According to scalar-relativistic ωB97M-V, the isolated neutral Br–Ta diatomic system (lowest electronic state found, relative to the separate atoms) (remark: not checked against measurements; lacks spin-orbit coupling, which matters here) has a potential energy of interaction with the atoms 1.8 Å apart of 2.732 eV, a potential energy of interaction with the atoms 2 Å apart of -1.618 eV and a potential energy of interaction with the atoms 2.2 Å apart of -3.205 eV.